hexagonal GaN, pair made of substitutional carbon on the gallium site and a nitrogen monovacancy (C_Ga–V_N) | r2SCAN meta-GGA (remark: C_Ga–v_N can rearrange into a lower defect) | (+4/+2) level relative to the valence band maximum: -0.12 eV | (+2/+1) level relative to the valence band maximum: 1.70 eV | (+1/0) level relative to the valence band maximum: 2.57 eV
alpha-quartz SiO2 (P3221), Mg on Si's site next to a vacancy of O | HSE06 hybrid DFT (remark: the host may rearrange around Mg_Si–v_O(+2); a lower state of Mg_Si–v_O(+2) may be missing; Mg_Si–v_O(+2) may not be converged; the host may rearrange around Mg_Si(0)) | E_b (> 0 is attractive) for (Mg_Si–V_O)^+2 from Mg_Si^0 + V_O^+2: 2.86 eV
orthorhombic PbB4O7 (#31), substitutional bismuth on the lead site (Bi_Pb), in the growth environment that most promotes this defect | r2SCAN with HSE06 band edges (remark: further charges may be stable) | charge-state +1 formation energy (E_F at the VB maximum): -2.44 eV | charge-state 0 formation energy (E_F at the VB maximum): 1.83 eV | charge-state -1 formation energy (E_F at the VB maximum): 6.82 eV
monoclinic Ca2MnAl2Si3O13H (#11), (100) face, terminated by Ca over O, O and O, from the bulk band edges | HSE06 hybrid DFT | ionisation energy: 6.21 eV
tetragonal Zr3GeO8 (#121), (101) face, terminated by O over Zr, from the bulk band edges | r2SCAN meta-GGA | E_vac − E_CBM: 1.96 eV
hexagonal diamond Si, substitutional indium impurity (In_Si) | HSE06 hybrid DFT | (0/-1) level relative to the valence band maximum: 0.04 eV | (0/-1) level's depth below the conduction band minimum: 0.93 eV; vs lab value: Si (Fd-3m): defect level above the valence band 0.16 eV (for In, 300 K, acceptor); Si (diamond, Fd-3m): defect level above the valence band 0.16 eV (for In, acceptor)
D019 Ni3Zr, neutral zirconium monovacancy (V_Zr), under zirconium-rich conditions | r2SCAN meta-GGA (remark: ends as Ni on Zr's site beside a vacancy of Ni) | ΔE_f: 4.57 eV
eta-Al2NiTi3N, (111) face, terminated by 3 Ti over NiN3 | r2SCAN meta-GGA | work function φ: 3.67 eV
tetragonal Mn2Nd2BaO7 (#139) | r2SCAN+U | heat of formation: -2.98 eV/atom
cubic Ni8N (#225), (110) face, terminated by Ni4N over 4 Ni | r2SCAN meta-GGA | work function φ: 4.48 eV
trigonal Cd2SrSb2 (#164), (10-11) face, terminated by Cd over Sb | r2SCAN+rVV10 | mean tensile surface stress (τ_11 + τ_22)/2: 0.2 N/m
monoclinic Sn2BaO3 (#15), (010) face, terminated by 2 Sn over 2 O, from the bulk band edges | HSE06 hybrid DFT | E_vac − E_CBM: 2.20 eV
rhombohedral LuCl3 (#148) | r2SCAN+rVV10 | vertical distance between the top and bottom atoms of a layer: 2.92 Å | strain ε of the layer when freed from the bulk: 0.3 % | centre-to-centre layer separation in the crystal: 5.91 Å | shortest interlayer contact distance d_min: 3.69 Å
LaAsS3 (Pna21), (100) surface, ending in S over S | r2SCAN meta-GGA | Δz of surface S (positive away from the slab center): 0.10 Å
tetragonal Mg2K2AsP (#99), substitutional praseodymium on the potassium site (Pr_K), Wyckoff site 1b, x = 0.5, y = 0.5, z = 0.28 | r2SCAN+rVV10 with HSE06 band edges | number of unpaired electrons outside 4f shells in charge state +2: 0.00 | number of unpaired electrons outside 4f shells in charge state +1: 1 | number of unpaired electrons outside 4f shells in charge state 0: 2
triclinic ScAu3O6 (#2), antisite gold on the scandium sublattice (Au_Sc) | HSE06 hybrid DFT | (+1/0) level relative to the valence band maximum: 0.71 eV | (+1/0) level's depth below the conduction band minimum: 1.82 eV | (0/-1) level relative to the valence band maximum: 1.63 eV | (0/-1) level's depth below the conduction band minimum: 0.91 eV | (-1/-2) level relative to the valence band maximum: 2.12 eV | (-1/-2) level's depth below the conduction band minimum: 0.42 eV
ZnO, interstitial sulfur (S_i) diffusion, wurtzite, q=+2 | CCSD(T) embedded in RPA+ (remark: In earlier runs, with structures that HSE06 relaxed itself, its barrier was 1.14 eV, so r2SCAN's may not suit this or the later methods; this method missed its lab check) | ΔE_m for migration in the (0 0 1) plane: 1.05 eV
orthorhombic HfO2 (#29), pair made of a hafnium monovacancy and interstitial hydrogen (V_Hf–H_i) | HSE06 hybrid DFT (remark: the host may rearrange around v_Hf–H_i(0); v_Hf(0) can rearrange into a lower defect; the host may rearrange around v_Hf(0); v_Hf can rearrange into a lower defect) | E_b (> 0 is attractive) for neutral pair from neutral constituents: 5.50 eV
tetragonal ZnMgSe2 (#115), interstitial magnesium (Mg_i) diffusion, ion charge: 2, path: the easiest | HSE06 on a learned potential's paths | barrier height for migration: 0.64 eV
orthorhombic SbO5As (#19), substitutional silicon on the arsenic site (Si_As) | r2SCAN with HSE06 band edges (remark: further charges may be stable) | emission FWHM at room temperature for electron capture in charge state 0: 0.76 eV
cristobalite-type BPO4 (#82), neutral oxygen monovacancy (V_O), under oxygen-rich conditions | r2SCAN meta-GGA | ΔE_f: 4.81 eV
tetragonal MoO5P (#85) | r2SCAN+U+rVV10 | total magnetic moment per atom: 0.14 μB/atom
monoclinic MoSr4O6 (#15), (001) face, terminated by Sr over 2 O and, on the other side, terminated by O over 2 Sr | r2SCAN+U | avg. surface energy γ_s: 1.05 J m⁻² | offset of the empty surface band minimum below the bulk CBM: 0.12 eV | average tensile surface stress (τ_11 + τ_22)/2: 0.4 N/m
monoclinic ScTbRb2Te4 (#10), substitutional barium on the rubidium site (Ba_Rb), site 1e, (x, y, z) = (0.5, 0.5, 0), μ limit with the lowest defect E_form | r2SCAN+rVV10 with HSE06 band edges | charge-state +1 formation energy (E_F at the VB maximum): -0.95 eV | charge-state 0 formation energy (E_F at the VB maximum): 0.71 eV
ScNi5 (P6/mmm), (10-11) surface, ending in half a plane of Ni over Ni and ScNi2 | r2SCAN meta-GGA | surface energy σ: 2.27 J m⁻²
monoclinic BeSiAsP (#9), silicon monovacancy (V_Si) | r2SCAN with HSE06 band edges (remark: further charges may be stable) | emission FWHM at room temperature for electron capture in charge state +1: 0.34 eV
tetragonal MgP2 (#96), self-localized hole | r2SCAN meta-GGA (remark: no self-trapped carrier was found) | polaron self-trapping energy: 0.00 eV
sapphire (Al2O3), pair made of substitutional gallium on the aluminum site and substitutional magnesium on the aluminum site (Ga_Al–Mg_Al) | HSE06 hybrid DFT (remark: another spin is within 0.1 eV) | total magnetic moment in charge state +2: 3 Bohr magnetons
monoclinic CuGe2As3 (#9), (110) face, terminated by Cu over As | r2SCAN meta-GGA | work function φ: 4.89 eV
orthorhombic CaB4S7 (#31), substitutional erbium on the calcium site (Er_Ca) | r2SCAN with HSE06 band edges (remark: 4f levels left out) | (+1/-1) level relative to the valence band maximum: 2.66 eV | (+1/-1) level's depth below the conduction band minimum: 1.11 eV | (-1/-2) level relative to the valence band maximum: 3.62 eV | (-1/-2) level's depth below the conduction band minimum: 0.15 eV
(In0.625Al0.375)2O3 (#167), chemically disordered alloy | r2SCAN meta-GGA | heat of formation: -2.29 eV/atom
Mg3(BO3)F3 (P63/m), Cl on O's site | r2SCAN with HSE06 band edges | photoluminescence linewidth at room temperature for recombination of a valence-band hole with the defect in charge state -1: 1.14 eV